the In0.9375Ga0.0625As–In0.25Al0.75As0.25Sb0.75 heterointerface on a (001) In0.625Al0.375As substrate was studied in HSE06 + spin-orbit coupling, where its band offset CBM(In0.25Al0.75As0.25Sb0.75) − CBM(In0.9375Ga0.0625As) equals 1.18 eV, its band offset VBM(In0.9375Ga0.0625As) − VBM(In0.25Al0.75As0.25Sb0.75) equals -0.296 eV, its computed band gap Eg of In0.9375Ga0.0625As equals 0.341 eV and its computed band gap Eg of In0.25Al0.75As0.25Sb0.75 equals 1.23 eV.
F-43m ZnTe(110) on F-43m SiC(110) was studied in r2SCAN+rVV10 with HSE06 band edges, where its band offset VBM(ZnTe) − VBM(SiC) equals 0.976 eV and its band offset CBM(ZnTe) − CBM(SiC) equals 0.787 eV.
AlN (0001)A covered by Ti5Al2C3 (0001) was studied in r2SCAN+rVV10 with HSE06 band edges (remark: this method failed a lab check: a barrier's change between two metals on one substrate), where its Schottky barrier height for electrons equals 2.91 eV and its Schottky barrier height for holes equals 2.74 eV.
NaF (100)/BaSe (100) was studied in r2SCAN+rVV10, where its ideal work of separation equals 0.340 J/m², its closest atomic contact across the interface equals 2.83 angstrom and its interface dipole equals -0.668 eV.
orthorhombic LuTc2GeC in Cmcm, No. 63 was studied in DFT-r2SCAN, where its G equals 74 GPa and its modulus of elasticity in tension equals 195 GPa.
Au (100)/ZrSiO4 (110) was studied in r2SCAN+rVV10 (remark: this method failed a lab check: work of separation), where its ideal work of separation equals 0.490 J/m².
Within r2SCAN+rVV10 with HSE06 band edges, a MgO (100)/Mg2Si (110) junction is found to have a band offset VBM(MgO) − VBM(Mg2Si) of -3.34 eV and a band offset CBM(MgO) − CBM(Mg2Si) of 2.81 eV.
Within r2SCAN+rVV10 with HSE06 band edges, P42/mnm SnO2(101) on P42/mnm ZnF2(101), fit 3 is found to have a band offset VBM(SnO2) − VBM(ZnF2) of 1.25 eV and a band offset CBM(SnO2) − CBM(ZnF2) of -2.05 eV.
the Tl (0001)–PbI2 monolayer interface was studied in r2SCAN+rVV10 with HSE06 band edges (remark: this method failed a lab check: a barrier's change between two contacts, against spectra), where its Schottky barrier height for holes equals 3.01 eV.
LaB6 (111)/Li2S (111) was studied in r2SCAN+rVV10, where its closest atomic contact across the interface equals 2.30 angstrom and its interface dipole equals 0.688 eV.
Within r2SCAN+rVV10 with HSE06 band edges, a LiCl (100)/ZnAs2 (100) junction is found to have a band offset VBM(LiCl) − VBM(ZnAs2) of -3.93 eV and a band offset CBM(LiCl) − CBM(ZnAs2) of 3.08 eV.
cubic GaAl3N4 in P-43m, No. 215 was studied in DD-RSH-CAM with spin-orbit coupling, where its computed lowest direct band-to-band transition energy minus band gap in DD-RSH-CAM equals 0.00 eV.
Within r2SCAN+rVV10, Fm-3m BaSe(100) on F-43m GaSb(110) is found to have an ideal work of separation of 0.305 J/m², a closest atomic contact across the interface of 2.50 angstrom and an interface dipole of -1.15 eV.
tetragonal Pt5InTe2 in I4/mmm, No. 139 was studied in DFT-r2SCAN, where its magnetization M equals 0.00 μB/atom.
a NaH (100)/Ba3GeO (010) junction was studied in r2SCAN+rVV10 with HSE06 band edges, where its band offset VBM(NaH) − VBM(Ba3GeO) equals -2.87 eV and its band offset CBM(NaH) − CBM(Ba3GeO) equals 1.45 eV.
BaS (100) covered by cubic TaN (100) was studied in r2SCAN+rVV10 with HSE06 band edges (remark: this method failed a lab check: a barrier's change between two metals on one substrate), where its Schottky barrier height for electrons equals 0.111 eV and its Schottky barrier height for holes equals 2.95 eV.
Within HSE06 + spin-orbit coupling, the InAs0.5625P0.4375–In0.75Al0.25P heterointerface on a (001) InP substrate is found to have a band offset CBM(In0.75Al0.25P) − CBM(InAs0.5625P0.4375) of 0.592 eV, a band offset VBM(InAs0.5625P0.4375) − VBM(In0.75Al0.25P) of 0.400 eV, a computed band gap Eg of InAs0.5625P0.4375 of 0.767 eV and a computed band gap Eg of In0.75Al0.25P of 1.76 eV.
Within r2SCAN+rVV10, P3121 BeF2(10-11) on P42/mnm CoF2(100) is found to have an ideal work of separation of 0.932 J/m², a closest atomic contact across the interface of 1.53 angstrom and an interface dipole of 1.10 eV.
Within evGW0, LaYScAlO6 in P42 is found to have a computed Eg of 8.20 eV.
Within DFT-HSE06, trigonal SrLa4AcGa5HfO18 in P3, No. 143 is found to have a computed SOC-corrected band gap of 5.58 eV.
Re (0001)/monoclinic MoO2 (100), fit 3 was studied in r2SCAN+rVV10, where its ideal work of separation equals 2.54 J/m², its closest atomic contact across the interface equals 2.03 angstrom and its contact potential difference Φ(Re) − Φ(MoO2) equals 0.618 eV.
Within r2SCAN+rVV10, YGa2 (0001)/MgO (100) is found to have a closest atomic contact across the interface of 2.48 angstrom and an interface dipole of 2.74 eV.
Within HSE06 + spin-orbit coupling, the In0.25Ga0.75As0.6875Sb0.3125–Al0.625Ga0.375As0.25Sb0.75 heterointerface on a (001) InP substrate is found to have a band offset CBM(Al0.625Ga0.375As0.25Sb0.75) − CBM(In0.25Ga0.75As0.6875Sb0.3125) of 0.709 eV, a band offset VBM(In0.25Ga0.75As0.6875Sb0.3125) − VBM(Al0.625Ga0.375As0.25Sb0.75) of -0.0566 eV, a computed band gap Eg of In0.25Ga0.75As0.6875Sb0.3125 of 0.550 eV and a computed band gap Eg of Al0.625Ga0.375As0.25Sb0.75 of 1.20 eV.
Within HSE06 + spin-orbit coupling, the GaAs0.4375Sb0.5625–In0.5Al0.125Ga0.375As heterointerface on a (001) InP substrate is found to have a band offset CBM(In0.5Al0.125Ga0.375As) − CBM(GaAs0.4375Sb0.5625) of -0.383 eV, a band offset VBM(GaAs0.4375Sb0.5625) − VBM(In0.5Al0.125Ga0.375As) of 0.515 eV, a computed band gap Eg of GaAs0.4375Sb0.5625 of 0.693 eV and a computed band gap Eg of In0.5Al0.125Ga0.375As of 0.825 eV.